{"compound": "orthorhombic red copper oxide", "space_group": "Imma", "method": "DFT (r2SCAN)", "percent change of axes for 1 percent of volume (a)": 0.15, "percent change of axes for 1 percent of volume (b)": 0.00, "percent change of axes for 1 percent of volume (c)": 0.85}
{"compound": "tetragonal Ag1 As1 In2 S2", "space_group": "I4̄m2", "method": "r2SCAN+rVV10", "percent change of axes for 1 percent of volume (a)": 0.30, "percent change of axes for 1 percent of volume (c)": 0.40}
{"compound": "CaCu5-type YCu5", "space_group": "P6/mmm", "method": "DFT (r2SCAN)", "percent change of axes for 1 percent of volume (a)": 0.36, "percent change of axes for 1 percent of volume (c)": 0.27}
{"compound": "LiNbO3-type zinc metatitanate", "method": "DFT (r2SCAN)", "percent change of axes for 1 percent of volume (a)": 0.26, "percent change of axes for 1 percent of volume (c)": 0.47}
{"compound": "hexagonal Mo1 Se8 W3", "space_group": "P6̄m2", "method": "r2SCAN+rVV10", "percent change of axes for 1 percent of volume (a)": 0.12, "percent change of axes for 1 percent of volume (c)": 0.76}
{"compound": "orthorhombic Se5 Ti1", "space_group": "Cmcm", "method": "r2SCAN+rVV10", "percent change of axes for 1 percent of volume (a)": 0.11, "percent change of axes for 1 percent of volume (b)": 0.69, "percent change of axes for 1 percent of volume (c)": 0.20}
{"compound": "MgRh6As4", "space_group": "P-6m2", "method": "DFT (r2SCAN)", "percent change of axes for 1 percent of volume (a)": 0.28, "percent change of axes for 1 percent of volume (c)": 0.43}
{"compound": "orthorhombic La3 Pt4 Zn4", "space_group": "Immm", "method": "DFT (r2SCAN)", "percent change of axes for 1 percent of volume (a)": 0.20, "percent change of axes for 1 percent of volume (b)": 0.46, "percent change of axes for 1 percent of volume (c)": 0.34}
{"compound": "tetragonal caesium perrhenate", "space_group": "I4₁/amd", "method": "DFT (r2SCAN)", "percent change of axes for 1 percent of volume (a)": 0.41, "percent change of axes for 1 percent of volume (c)": 0.18}
{"compound": "hexagonal Hf5 Si3", "space_group": "P6₃/mcm", "method": "DFT (r2SCAN)", "percent change of axes for 1 percent of volume (a)": 0.31, "percent change of axes for 1 percent of volume (c)": 0.39}
{"compound": "orthorhombic Ga8 Rh3 Y3", "space_group": "Immm", "method": "DFT (r2SCAN)", "percent change of axes for 1 percent of volume (a)": 0.29, "percent change of axes for 1 percent of volume (b)": 0.38, "percent change of axes for 1 percent of volume (c)": 0.33}
{"compound": "monoclinic Ca5 Se6 Sn1", "space_group": "C2/m", "method": "r2SCAN+rVV10", "percent change of axes for 1 percent of volume (a)": 0.33, "percent change of axes for 1 percent of volume (b)": 0.34, "percent change of axes for 1 percent of volume (c)": 0.33}